DFT results

When Si₂C₂H (P3̄m1, trigonal) is calculated with r2SCAN+rVV10, the mass per unit volume is 2.64 g cm⁻³, the decomposition energy ΔEd (compound minus competing phases) is 67 meV per atom and the cohesion energy is 5.70 eV/atom.
When Sr₂La₂Cu₂CoO₁₀ (I4/mmm, tetragonal) is calculated with r2SCAN meta-GGA, the mass per unit volume is 6.53 g cm⁻³, the cohesion energy is 5.33 eV/atom and the D(EF) is 0.187 per eV per atom.
When Sr₁₂Ag₄Te₁₅ (C2/m, monoclinic) is calculated with r2SCAN meta-GGA, the mass per unit volume is 5.11 g cm⁻³, the decomposition energy ΔEd (compound minus competing phases) is 57 meV per atom, the cohesion energy is 3.71 eV/atom and the D(EF) is 0.34 per eV per atom.
When Gd6MoO12 (R-3) is calculated with r2SCAN meta-GGA, the mass per unit volume is 7.65 g cm⁻³, the decomposition energy ΔEd (compound minus competing phases) is 0 meV per atom and the cohesion energy is 6.81 eV/atom.
We ran r2SCAN meta-GGA on Nb₅WSb₂ (P4₂/nnm, tetragonal) and found that its mass per unit volume is 10.26 g cm⁻³, its decomposition energy ΔEd (compound minus competing phases) is 64 meV per atom, its cohesion energy is 5.89 eV/atom and its D(EF) is 0.35 per eV per atom.
We ran r2SCAN meta-GGA on Li8TlPb2BiO12 (P2) and found that its mass per unit volume is 6.94 g cm⁻³.
We ran r2SCAN+rVV10 on Li2MgSnSe4 (Pmn21) and found that its mass per unit volume is 3.87 g cm⁻³, its decomposition energy ΔEd (compound minus competing phases) is -8 meV per atom and its cohesion energy is 3.50 eV/atom. In experiments on Li2MgSnSe4 (orthorhombic), the density is 3.867 g/cm³ (calculated from X-ray cell).
We ran r2SCAN+rVV10 on NiPt17S36 (P2/m) and found that its mass per unit volume is 7.49 g cm⁻³, its decomposition energy ΔEd (compound minus competing phases) is 10 meV per atom and its cohesion energy is 4.50 eV/atom.
When HfZr₃O₈ (P1̄, triclinic) is calculated with r2SCAN meta-GGA, the mass per unit volume is 6.85 g cm⁻³, the decomposition energy ΔEd (compound minus competing phases) is 1 meV per atom and the cohesion energy is 7.60 eV/atom.
We ran r2SCAN meta-GGA on In₂(CN₂)₃ (C2/m, monoclinic) and found that its mass per unit volume is 3.76 g cm⁻³ and its cohesion energy is 5.15 eV/atom.
We ran r2SCAN meta-GGA on CdGaAlGeP4 (I-4) and found that its mass per unit volume is 3.94 g cm⁻³, its decomposition energy ΔEd (compound minus competing phases) is 34 meV per atom and its cohesion energy is 3.48 eV/atom.
When LiTm2PS2 (P-3m1) is calculated with r2SCAN meta-GGA, the mass per unit volume is 5.96 g cm⁻³ and the decomposition energy ΔEd (compound minus competing phases) is 9 meV per atom.